Computed values

h-BN in P63/mmc, Be on B's site next to Si on B's site, at the measured lattice, charge -1, spin 1/2, about C1 symmetry, nucleus: N with 3 B at 1.44 to 1.45 Å, 3.17 Å from the atom with the most spin by DD-PBE0 on HSE06 geometries (remark: this charge is never the stable one) => isotropic part of the nitrogen-14 hyperfine tensor 13.1 MHz, dipolar hyperfine coupling T of ¹⁴N (A∥ = A<sub>iso</sub> + 2T) 2.61 MHz, ¹⁴N nuclear quadrupole coupling constant -0.22 MHz, net unpaired spin inside the atomic Voronoi polyhedron 0.065 electrons